Computed values

compound; space group; functional; N(E_F) [per eV per atom]
Sr₂MgNiIn₆; P3̄m1, #164; DFT-r2SCAN; 0.45
Sc₂Ni₃Al; P6₃/mmc, #194; DFT-r2SCAN; 0.65
AgPdO(AsO4); C2/c; DFT-r2SCAN; 0.14
GdYO₂; P6₃/mmc, #194; DFT-r2SCAN; 0.070
PtZnIn; F4̄3m, #216; DFT-r2SCAN; 0.38
FeCo₄Pt₃; Immm, #71; DFT-r2SCAN; 0.64
Pd₂Sn₈Sb; P1, #1; DFT-r2SCAN; 0.36
Sc₂Ir₃Ga; P3̄m1, #164; DFT-r2SCAN; 0.040
Ba3Au2P4; C2/m; r2SCAN+rVV10; 0.36
Hf2BiAs; R3m; DFT-r2SCAN; 0.072
Ba₄AuTe₃; Pmmm, #47; r2SCAN+rVV10; 0.46
Ba4GaO; P21/m; DFT-r2SCAN; 0.55
Fr₂CdZn₃F₁₂; R3̄m, #166; DFT-r2SCAN; 0.23
Ba4Mg3; I4/mmm; DFT-r2SCAN; 0.84
Sc2Co3Sn; P63/mmc; DFT-r2SCAN; 0.54
Tl9InTe6; I4/m; r2SCAN+rVV10; 0.016
Sc₄ZrAu₅; Pmmm, #47; DFT-r2SCAN; 0.56
Pd2Sn; P63/mmc; DFT-r2SCAN; 0.42
Rb₂Pt₂Cd; R3̄m, #166; r2SCAN+rVV10; 0.53
Zr₂NiGeSi; C2/m, #12; DFT-r2SCAN; 0.61
Ho (holmium); Fm3̄m, #225; DFT-r2SCAN; 1.36
K₂PdVSe₄; Fddd, #70; r2SCAN+rVV10; 0.54
TbCu4Ag; F-43m; DFT-r2SCAN; 0.54
Zr₂V₄Ga₃C₃; C2/c, #15; DFT-r2SCAN; 0.46
FeCo₃; P1̄, #2; DFT-r2SCAN; 0.75
Ag₂AuSb; P4/mmm, #123; DFT-r2SCAN; 0.30
Ir2ZnSn; I4/mmm; DFT-r2SCAN; 0.25
Mn4Pd3Au8; P4/mmm; DFT-r2SCAN; 0.31
BaYIn₂; P4/mmm, #123; DFT-r2SCAN; 0.62
Sr8Fe8O23; I4/mmm; r2SCAN+U; 0.070
Cu₃ScTe₄; P4̄3m, #215; r2SCAN+rVV10; 0.89
Ba₂Pt₂In; Immm, #71; DFT-r2SCAN; 0.58